Computed values

We ran HSE06+SOC on p-type conduction in HgSnS (Cmcm, no. 63) and found that its 600 K Seebeck coefficient when doped to 1e+18 carriers per cubic centimeter is -18 μV K⁻¹, its 600 K Seebeck coefficient when doped to 1e+19 carriers per cubic centimeter is -17 μV K⁻¹, its 600 K Seebeck coefficient when doped to 1e+20 carriers per cubic centimeter is -5 μV K⁻¹ and its 600 K Seebeck coefficient when doped to 1e+21 carriers per cubic centimeter is 27 μV K⁻¹.